Computed values

monoclinic HfGeSi$_{4}$N$_{8}$ (Pm, No. 6) was studied in PBE (remark: doubtful: it includes the strain energy of another functional's geometry), where its formation energy referenced to the Pm phases of GeSi$_{2}$N$_{4}$ and HfSi$_{2}$N$_{4}$ equals 17.52 meV/atom.